Calculated properties

Within r²SCAN molecular dynamics, the recoil ejection of Mo from the surface of monolayer of MoS2, then modified (S replaced by F: 2.9 per nm²) (kick along the outward normal to the Mo atom, which has 3 Mo-S and 3 Mo-F bonds to the surface and lies 1.51 Å below the highest atom, 1.40 nm² cell at 0 K) (remark: not checked against measurements; may be off, as the trajectory didn't conserve energy well; it probably has to squeeze past another atom; from the kinematics of one elastic head-on hit from behind, so not a sputtering threshold) is found to have an E_min for He ions to deliver the threshold recoil of 60.3 eV, an E_min for Ne ions to deliver the threshold recoil of 16.1 eV, an E_min for Ar ions to deliver the threshold recoil of 11.2 eV, an E_min for Kr ions to deliver the threshold recoil of 9.31 eV, an E_min for Xe ions to deliver the threshold recoil of 9.50 eV and a minimum electron kinetic energy needed to reach the recoil threshold of 311 keV. A Zr atom (bonded to 4 N, and to 2 O of the surface) of intact adsorbed Zr(NEtMe)4 on (-111)-oriented monoclinic ZrO2 after surface hydroxylation (4.5 × 10¹⁴ OH/cm² in bridging sites) (areal coverage of 0.75 per square nanometer) was studied in r²SCAN ΔSCF on r²SCAN+rVV10 geometries (remark: not checked against measurements; a bond of the surface opens; less sure for a transition metal in a compound), where its core-level Zr 3d5/2 binding-energy shift (relative to Zr bonded to 4 N in gaseous Zr(NEtMe)4) equals 0.58 eV, its initial-state part of the Zr 3d5/2 shift (relative to Zr bonded to 4 N in gaseous Zr(NEtMe)4) equals 1.62 eV and its final-state (screening) part of the Zr 3d5/2 shift (relative to Zr bonded to 4 N in gaseous Zr(NEtMe)4) equals -1.04 eV. Within PBEsol ΔSCF on r²SCAN+rVV10 geometries, a C atom (in C8H21N2Sn; bonded to 3 H and N; one of 4 alike) of the adsorbed product of the step O-H* + Sn(tBu)(NMe2)3 → O-Sn(tBu)(NMe2)2* + HNMe2 on hydroxylated wurtzite ZnO(0001), with 5.6 bridging OH per nm² (coverage 0.92 per nm²) (remark: its lab check passed, but had no case like this; the slab has an unscreened polarization field; the slab's own field lowers the top's lines by roughly 0.2 eV against the substrate's; the product may have lower forms) is found to have a C 1s BE (vs. E_vac of the adsorbate-free surface, one-point calibration to experiment) of 288.52 eV. sulfur at the coincidence-lattice interface between the (001) faces of Mo and TiN (substituting for Mo 1.7 Å from the interface plane, one solute atom per 0.79 nm², matched at 8:9 surface cells, rotated by 45°, TiN strained by -0.7% and -0.7%) was studied in r2SCAN (remark: not checked against measurements; an idealized interface, with no sites tried inside the TiN), where its segregation energy from substitutional solution in bulk molybdenum (negative when the solute is bound) equals -2.76 eV. An O atom (bonded to 2 In and 2 Ga; 3.84 Å from the defect) at an O vacancy holding two H (charge +2; as one H on metal and a hydroxyl; the missing O was bonded to 3 Ga; nearest metals Ga at 1.9 Å, Ga at 1.9 Å, Ga at 3.1 Å, Ga at 3.8 Å and Ga at 3.9 Å) in amorphous In-Ga mixed oxide with a molar In-to-Ga ratio of 1:5 was studied in r2SCAN (remark: such values missed their lab check; a learned potential made the glass), where its ¹⁷O quadrupole coupling constant (C_Q) equals 2.73 MHz and its quadrupolar asymmetry parameter η_Q equals 0.42. Within PBEsol on HSE06 geometries, Cl on C's site next to N on C's site in 4H-SiC in P63mc (4H polytype, charge +1, spin 1/2, on the hexagonal site of C and the hexagonal site of C, about C1 symmetry, nucleus: C with 4 Si at 1.83 to 1.91 Å, 1.83 Å from the atom with the most spin) is found to have an isotropic ¹³C hyperfine coupling constant of 29.5 MHz, a b(¹³C) (where A∥ = a + 2b) of 1.40 MHz and an integrated spin magnetization in the atom's Voronoi volume of 0.028 electrons. Within HSE06 on r²SCAN geometries, an O atom (bonded to 3 In; 3.60 Å from the defect) at two interstitial H from a split H2 (charge 0; as one H on metal and a hydroxyl; the metals nearest to either H are Zn at 1.6 Å, In at 2.7 Å, In at 2.8 Å, Zn at 2.8 Å and In at 3.1 Å) in amorphous indium gallium zinc oxide with an atomic ratio of In:Ga:Zn = 2:1:2 (remark: such values missed their lab check; a learned potential made the glass) is found to have a ¹⁷O quadrupole coupling constant (C_Q) of 3.27 MHz. Within r2SCAN, an O atom (bonded to 4 In; 3.37 Å from the defect) at an O vacancy holding one H (charge +1; as H on metal; the missing O was bonded to 2 In and 2 Zn; nearest metals Zn at 1.9 Å, In at 2.1 Å, Zn at 2.6 Å, In at 3.0 Å and In at 3.6 Å) in amorphous In-Zn mixed oxide with a molar In-to-Zn ratio of 1:1 (remark: such values missed their lab check; a learned potential made the glass) is found to have a ¹⁷O quadrupole coupling constant (C_Q) of -2.51 MHz and a quadrupolar asymmetry parameter η_Q of 0.56. Pt(MeCp)Me3 adsorbed on fluorinated bixbyite Y2O3(111), with 3.1 bridging F per nm² (coverage 0.52 per nm², intact) was studied in r²SCAN+rVV10 (remark: not checked against measurements), where its adsorption energy (negative if bound) equals -1.19 eV. Within G0W0@ωB97X-D3(BJ)//ωB97X-D3(BJ), gaseous SeMe(SH) (name: methyl(sulfanyl)selenium) (remark: not checked against measurements) is found to have a binding energy of occupied level 8, counted from the highest, with levels of like energy grouped of 22.9 eV and a binding energy of occupied level 9, counted from the highest, with levels of like energy grouped of 24.6 eV. Within PBE0-D3(BJ)//ωB97X-D3(BJ), the gas-phase protolysis TaH3Cp2 + CH3C(O)OH → TaH2(CH3C(O)O)Cp2 + H2 (remark: the same calculation in ωB97M-V missed its lab check on transition metals' reaction enthalpies) is found to have a molar reaction enthalpy Δ_rH at T = 298 K of -36.2 kJ/mol. An N atom (bonded to 2 C and Hf, and to Si of the surface) of intact adsorbed Hf(NEtMe)4 on (101)-oriented α-cristobalite SiO2 with 4.9 × 10¹⁴ surface F atoms/cm² (areal coverage of 0.61 per square nanometer) was studied in HSE06 ΔSCF on r²SCAN+rVV10 geometries (remark: its lab check passed, but had no case like this), where its N 1s BE (vs. E_vac of the adsorbate-free surface, one-point calibration to experiment) equals 405.14 eV. An ordered monolayer of the phosphonic acid C18H39O3P (R-PO(OH)2 → RPO3H* + H*, R = octadecyl, H* on a surface anion) on bare tetragonal SrTiO3(001), SrO-ended (2.2 molecules per square nanometre, with 2 in the computational cell) was studied in r²SCAN+rVV10 on rev-vdW-DF2 geometries (remark: this kind of calculation missed its lab check; such changes were mostly too negative; protons moved, so the layer isn't quite the equation's product; includes a rearrangement of the surface), where its ΔWF upon coating (vacuum-level offset, band bending not included) equals 2.10 eV. Al on Hf's site next to Si on Hf's site in HfZrO4 in Pc (polar orthorhombic phase, Hf and Zr in alternate (001) planes, charge 0, spin 1/2, about C1 symmetry, nucleus: O with 1 Hf at 2.05 Å, 1 Al at 2.08 Å, 1 Zr at 2.17 Å and 1 O at 2.19 Å, 2.19 Å from the atom with the most spin) was studied in HSE06 (remark: a lower, rearranged state exists), where its oxygen-17 hyperfine interaction tensor eigenvalue closest to zero equals -30.6 MHz, its principal component of A(¹⁷O) with the second-largest magnitude equals -31.8 MHz, its ¹⁷O A-tensor eigenvalue of largest magnitude equals -168 MHz and its A_iso^core(¹⁷O) equals 38.7 MHz. Within HISS, one N atom replacing one O atom in amorphous Ga-Zn oxide (Ga:Zn atomic ratio 1:1) (remark: a learned potential made the glass; not checked against measurements, and a related check on crystals missed) is found to have a SD of the (+1/-1) CTL over sites of 0.32 eV and a width (standard deviation) of the distribution over sites of VBM-referenced (+1/-1) transition levels of 0.28 eV. The reaction H2O(g) → OH* + H* (dissociative adsorption; OH goes to the Ge atom and H to the Sn atom) at the two atoms of one dimer (bare Ge and bare Sn) on clean Ge(001)-(2×1) (surface cell area 2.56 nm²) was studied in r²SCAN+rVV10, where its d(O–Ge) at the TS (bond formed) equals 1.93 Å, its d(H–Sn) at the TS (bond formed) equals 1.90 Å, its TS bond length of the O–H bond that is cleaved equals 1.48 Å and its lower bound on ν_imag at the transition state equals 1159 1/cm. Within HSE06, a pair made of a substitutional Zn impurity and Cr in an interstitial position in diamond cubic silicon (charge +1, spin 3/2, about C3v symmetry, nucleus: Si with 4 Si at 2.35 to 2.36 Å, 4.7 Å from the atom with the most spin, mean of 3 alike) (remark: may be spin-contaminated; the isotropic part lacks core polarization) is found to have a ²⁹Si HFC A_xx (principal value of smallest magnitude) of -2.66 MHz, a ²⁹Si A-tensor principal component of second-largest magnitude of -2.77 MHz and a largest-magnitude principal value of the ²⁹Si hyperfine tensor of -3.09 MHz. Within r²SCAN+rVV10, an MFM capacitor at V = 0 (film: Pca21 Hf0.5Zr0.5O2 (001), both electrodes: Mo (110)) (thickness 8 cation planes, ordered alloy, bcc Mo electrodes strained onto the film, abrupt single-domain, P with respect to cubic fluorite, top interface with its first electrode layer replaced by Ru, P directed away from the top) (remark: the same calculation in HSE06 missed its lab check) is found to have an n-type SBH (polarization away from the interface) of 1.87 eV, an n-type Schottky barrier with polarisation pointing towards the interface of 1.49 eV, a hole Schottky barrier height with polarization pointing away from the interface of 2.72 eV and a depth of the valence-band maximum below the electrode Fermi level (P toward the interface) of 3.10 eV. A Ga atom (with a share of the trapped electrons; neighbours O at 1.91, 1.95 and 2.02 Å; nearest metal In at 2.67 Å; 4.46 Å from the defect) at interstitial H (charge -1; as a hydroxyl; nearest metals Ga at 2.3 Å, Ga at 2.5 Å, In at 2.5 Å, In at 3.2 Å and In at 3.2 Å) in amorphous In-Ga mixed oxide with a molar In-to-Ga ratio of 1:1 was studied in r2SCAN (remark: not checked against measurements; a learned potential made the glass; metals trap two of the electrons, and in HSE06 such forms are almost never as stable as charge +1; includes a lasting rearrangement of the glass; without the cell's charged background, about 0.2 eV higher per unit of positive charge; with the core hole its sign may differ), where its initial-state Ga 1s binding energy relative to the average for gallium in the defect-free film equals 0.08 eV and its Ga 1s binding energy shift in the initial-state approximation, relative to the same atom without the defect equals -0.01 eV. Within CCSD(T)//ωB97X-D3(BJ), the gas-phase dissociative electron attachment e⁻ + SbPhCl2 → SbPhCl⁻ + Cl (remark: not checked against measurements) is found to have a thermochemical reaction threshold ΔE(0 K) of 1.63 eV. One impact of a neutral 5 eV F atom on bare TiN(100) (incident along the normal, on a line that passes 1.08 Å from N at the top and 1.12 Å from Ti 0.2 Å below the top, slab at 0 K) was studied in r²SCAN+rVV10 on r²SCAN geometries (remark: not checked against measurements; one trajectory, not a mean), where its ΔE_final of the relaxed F-holding slab and everything that left it, at rest, relative to the untouched slab plus free F equals -5.43 eV. Within rev-vdW-DF2, a bilayer of GaSe-type GaInS2 (S-Ga-In-S from the bottom) on ZrS2 sliding from AbC AccA to AbC BaaB stacking (sites lettered from the bottom, anions in capitals, strained to a common lattice) (remark: not checked against measurements) is found to have an a of 3.695 Å, a Δ(V_vac,top − V_vac,bottom) of -50.1 mV, a switchable P_2D (half the absolute change in vertical dipole per area) of 0.222 pC/m and a τ_max out of AbC AccA stacking of 342 MPa. Mg at an Ti site in a-Ru50Ti50 (site average) was studied in RPBE on r²SCAN geometries (remark: the same calculation in r2SCAN missed its lab check; a learned potential made the glass; only 1 site gave a value; sites were chosen for an easy hop of the host's atom), where its ΔQ relative to Ti self-diffusion (ΔE_m − E_b, vacancy mechanism, E_b > 0 for attraction) equals -0.60 eV. Ir dissolved in Nb4N3 in I4/mmm (chemical potentials bounded by the elemental phases or spontaneous vacancy formation, competing compounds not considered) was studied in PBEsol on r²SCAN geometries (remark: the same calculation in r2SCAN missed its lab check; this route is in doubt), where its Nb-rich equilibrium activation enthalpy of diffusion via V_Nb, with its most stable site as the zero of energy equals 5.27 eV and its activation energy for Nb-vacancy-mediated diffusion at equilibrium under N-rich conditions, referenced to the most stable site equals 3.24 eV.